Computed values

Q: What does r2SCAN give for the (010) surface of Zr2PtGe (P21/m) (5.9 Å film)?
A: The surface energy σ is 1.87 J m-2.

Q: What does LDA give for a pyroxene CaZnGe2O6(001) slab (5.2 Å film) (remark: doubtful: it includes the strain energy of another functional's geometry)?
A: The surface energy σ is 1.11 J m-2.

Task: estimate the WC result for a Cd2Zn3S3Se2(100) slab (Imm2) (7.9 Å film) (remark: doubtful: it includes the strain energy of another functional's geometry).
Answer: surface energy σ 0.48 J m-2

Task: estimate the LDA result for a BaPb3(0001) slab (R-3m) (14.3 Å film) (remark: doubtful: it includes the strain energy of another functional's geometry).
Answer: surface energy σ 0.46 J m-2

Q: What does HSE06 give for a PdZnIn4(101) slab (P4/mmm) (7.4 Å film) (remark: doubtful: it includes the strain energy of another functional's geometry)?
A: The surface energy σ is 0.66 J m-2.

Task: estimate the PBEsol result for a SrCo2GeN(100) slab (Cmcm) (7.8 Å film).
Answer: surface energy σ 1.60 J m-2

Q: What does PET-OMat-S (machine-learned potential) give for a LaZr2Sn(001) slab (Cmcm) (6.6 Å film)?
A: The surface energy σ is 1.23 J m-2.

Q: What does PET-OMAD-S (machine-learned potential) give for a Ti3MoGa2(100) slab (Cmmm) (6.4 Å film)?
A: The surface energy σ is 2.05 J m-2.

Q: What does r2SCAN give for a SrGeN2(110) slab (I-42d) (8.0 Å film)?
A: The surface energy σ is 1.16 J m-2.

Task: estimate the SG4 result for the (10-10) surface of Y2Zn6Ge3 (P-62m) (6.5 Å film) (remark: doubtful: it includes the strain energy of another functional's geometry).
Answer: surface energy σ 1.17 J m-2

Q: What does r2SCAN give for the (100) surface of Co3NiSiGe (Pmn21) (7.4 Å film) (remark: doubtful)?
A: The surface energy σ is 1.98 J m-2.

Task: estimate the PBEsol result for the (001) surface of HfNb2Sb (Cmcm) (7.1 Å film).
Answer: surface energy σ 2.03 J m-2

Q: What does PBEsol give for a CaSb(10-10) slab (P63/mmc) (16.4 Å film) (remark: doubtful: the cells may differ in a second way, such as a distortion that only some of them made, so their differences needn't come from the stated change)?
A: The surface energy σ is 0.51 J m-2.

Q: What does PET-MAD-S 1.6 (machine-learned potential) give for the (010) surface of W3B (Cmcm) (9.2 Å film)?
A: The surface energy σ is 3.29 J m-2.

Q: What does r2SCAN+rVV10 give for a Ba2Au(100) slab (I4/mcm) (3.9 Å film)?
A: The surface energy σ is 0.51 J m-2.

Q: What does HSEsol give for the (100) surface of HfNi2B2 (I4/mmm) (6.8 Å film) (remark: doubtful: it includes the strain energy of another functional's geometry)?
A: The surface energy σ is 3.51 J m-2.

Q: What does HSE06 give for the (10-10) surface of InBiO2 (P63/mmc) (8.7 Å film) (remark: doubtful: it includes the strain energy of another functional's geometry)?
A: The surface energy σ is 0.63 J m-2.

Task: estimate the EAM (force field) result for a FePd2Cu(100) slab (I4/mmm) (7.8 Å film).
Answer: surface energy σ 1.66 J m-2

Q: What does HSE12s give for a Cu5Zn2Al(100) slab (I4/mmm) (7.4 Å film) (remark: doubtful: it includes the strain energy of another functional's geometry)?
A: The surface energy σ is 1.33 J m-2.

Q: What does WC give for a chalcopyrite CdSiSb2(110) slab (6.7 Å film) (remark: doubtful: it includes the strain energy of another functional's geometry)?
A: The surface energy σ is 0.54 J m-2.

Q: What does HSE06 give for a Zr2PdAl2(100) slab (P4/mbm) (16.2 Å film) (remark: doubtful: it includes the strain energy of another functional's geometry)?
A: The surface energy σ is 2.01 J m-2.

Task: estimate the PET-OMAD-S (machine-learned potential) result for a Sr4Mg3Ag(110) slab (P4/mmm) (8.6 Å film).
Answer: surface energy σ 0.42 J m-2

Q: What does GAM give for a Rb2P2MnS6(010) slab (P21/c) (12.2 Å film) (remark: doubtful: it includes the strain energy of another functional's geometry)?
A: The surface energy σ is 0.14 J m-2.

Q: What does MACE-MPA-0 (machine-learned potential) give for the (001) surface of NaSO2 (P2/c) (11.5 Å film)?
A: The surface energy σ is 0.29 J m-2.

Q: What does SevenNet-l3i5 (machine-learned potential) give for a RhTeS2(11-20) slab (R-3m) (7.1 Å film)?
A: The surface energy σ is 0.53 J m-2.

Task: estimate the SOGGA result for a simple cubic Po(110) slab (11.7 Å film) (remark: doubtful: it includes the strain energy of another functional's geometry).
Answer: surface energy σ 0.37 J m-2

Task: estimate the HISS result for a MnPd4Cu4(100) slab (I4/mmm) (7.9 Å film) (remark: doubtful: it includes the strain energy of another functional's geometry).
Answer: surface energy σ 1.72 J m-2

Q: What does MACE-MPA-0 (machine-learned potential) give for the (100) surface of CoIn2 (Fddd) (5.2 Å film)?
A: The surface energy σ is 0.90 J m-2.

Task: estimate the HSE06 result for the (010) surface of Ag2CdGeSe3Te (Cm) (16.8 Å film).
Answer: surface energy σ 0.28 J m-2

Q: What does PBEsol give for an InGaP2(010) slab (Pmc21) (13.9 Å film)?
A: The surface energy σ is 0.68 J m-2.

Q: What does EAM (force field) give for an Ag2Al(100) slab (C2/c) (3.5 Å film)?
A: The surface energy σ is 1.18 J m-2.

Task: estimate the r2SCAN+rVV10+SOC result for a HfZrRuRh(110) slab (F-43m) (9.1 Å film) (remark: doubtful: it includes the strain energy of another functional's geometry).
Answer: surface energy σ 2.09 J m-2